DFT results

Task: estimate the r2SCAN+rVV10 result for the (0 0 1) monoclinic Al₅Ni surface (P2/m) (12.9-Å-thick slab) (remark: doubtful: the cells may differ in a second way, such as a distortion that only some of them made, so their differences needn't come from the stated change).
Answer: vacuum work function 4.14 eV

Task: estimate the LDA result for a sheet of TiS2 (P-3m1) (1 layer) (remark: doubtful).
Answer: vacuum work function 5.98 eV